Simulation summary

HfZrO₄ (hafnium zirconate) (C2/m, monoclinic); DFT (r2SCAN); average distance from the Zr site to its 6 nearest neighbors 2.123 Å
HfZrSe4 (C2/m); PBE+D3(BJ); average distance from the Zr site to its 6 nearest neighbors 2.682 Å
HfZrCl8 (P2); PBE+D3(BJ); average distance from the Zr site to its 6 nearest neighbors 2.502 Å
Zr₄SSe₅Te₂ (Pm, monoclinic); PBE+D3(BJ); average distance from the Zr site to its 6 nearest neighbors 2.739 Å
TaZrSe₂Te₂ (Cm, monoclinic); PBE+D3(BJ); average distance from the Zr site to its 6 nearest neighbors 2.817 Å